First-principles data

HISS+SOC gives Zn3Al5 (Cmmm) a volume of 15.9 Å³/atom.
DFT (r2SCAN) predicts that Ta3Ru4Cu (Pmmm) (+4.5% uniaxial strain along [001]) has a density of states within about 0.2 eV of the Fermi level of 0.313 states/eV per atom, an energy relative to the unstrained cell of 23.31 meV/atom and a uniaxial stress, positive in tension of 11.03 GPa.